r2SCAN+rVV10 predicts that a Cl atom (bonded to 3 Co of the surface) of reacted AlMe2Cl (split into CH3Al (on Co), CH3 (on Co) and Cl (on Co)) on clean Co(0001) (adsorbate coverage of 1.19 per nm²) (remark: other products may be lower) has a d_min(Cl_ads–Co_surf) of 2.34 angstrom, a longest Cl–Co bond length to the surface of 2.36 angstrom and a perpendicular height above the outermost heavy atom of the adsorbate-free substrate of 1.9 angstrom.